r2SCAN meta-GGA gives AgCd3 (Pmmn, orthorhombic) a B0 of 72 GPa. r2SCAN meta-GGA predicts that Na5(CN2)2(N3) (I4/mmm, tetragonal) has a B0 of 48 GPa.